DFT results

Formula & Case & Theory & Remark & Energy referenced to the polar Pca21 film [meV per formula unit] \\
\hline
monoclinic HfO2, space group P21/c & clamped to the polar phase's (111) plane at -3% biaxial strain, in its own lowest orientation & r²SCAN & not checked against measurements; the monoclinic phase is strongly distorted & -30.7 \\
t-ZrO2:Ba (P42/nmc) with 3.12% Ba on the cation sublattice and 1.56% charge-compensating V_O on the O sublattice & clamped to the polar phase's (001) plane at -3% biaxial strain, in its own lowest orientation, one quasi-random Zr31BaO63 cell & LDA & the same calculation in r2SCAN+rVV10 missed its lab check & -11.0 \\